Calculated properties

Calculations on La$_2$CuC [No. 71] with DFT-PBEsol yield an electrical resistivity at 300 K of 47 micro-ohm cm. Calculations on KBeP [No. 187] with DFT-HSE06 yield an elastic stiffness coefficient c$_{33}$ of 82.20 GPa, an elastic stiffness coefficient c$_{44}$ of 20.77 GPa, a Hill-averaged Poisson ratio of 0.198, a polycrystalline longitudinal sound velocity of 6.795 km/s, a v$_t$ (polycrystal) of 4.169 km/s and an elastic-constant Debye temperature T$_D$ of 498.5 K. Calculations on Cr$_4$N [No. 65] (under 5 GPa) with AM05 yield a mean density of states in a window of roughly ±0.2 eV centred on E$_F$ of 1.040 states/eV per atom. With HISS, we obtain for La6As2PSb3 [C2/m] a computed band gap of 0.0 eV. Calculations on Si2GeSn [P3m1] with DFT-r2SCAN yield an atomic volume of 24 A^3/atom. Calculations on NaAlAsH [No. 186] with DFT-PBEsol yield a CBM effective mass of 0.33 m0. With DFT-r2SCAN, we obtain for NbZn6Sn [P4/mmm] a ΔH$_f$ of 0.1 eV/atom. Calculations on Ti$_8$Hg [No. 139] with PET-MAD-S 1.6 (machine-learned potential) yield a lowest optical-branch frequency at the BZ center (negative for an imaginary mode) of 109.9 1/cm.